When Sn3Ge2S10 (P-3m1, No. 164) (lattice fixed to that of Sn3Ge2Se10) is calculated with SOGGA, the N(E) within ~0.4 eV of EF is 0.198 states/eV per atom. We ran OFR2 on Hf2W3 (R-3m, No. 166) and found that its volume is 17.4 Å³ per atom. We ran DFT (PBEsol) on InPdAu6 (I4/mmm, No. 139) and found that its lowest ω_opt(Γ) (< 0 if imaginary) is 49.44 cm-1. We ran r2SCAN meta-GGA on EuMg2Ag (Cmcm, No. 63) and found that its ν (Hill average) is 0.268, its longitudinal wave velocity of the polycrystalline aggregate is 3.620 km s⁻¹, its shear sound speed (polycrystalline) is 2.039 km s⁻¹ and its θD from elastic constants is 229.5 K.